Within r2SCAN+rVV10, pilsenite (Bi4Te3) is found to have a magnetization M of 0.00 μB/atom. KNa4PI2 (#166) was studied in r2SCAN, where its atomic volume equals 34.4 Å^3/atom. antiperovskite Ca3BiN was studied in r2SCAN, where its magnetization M equals 0.00 μB/atom. Within r2SCAN, Nb6Mn6BeSi4B (#189) is found to have a site magnetic moment (max.) of 2.89 μB, a magnetization of 0.00 T, a magnitude of the spin polarization at the Fermi level of 0.00 % and a min(E_non-FM) − EFM of -14 meV per magnetic atom.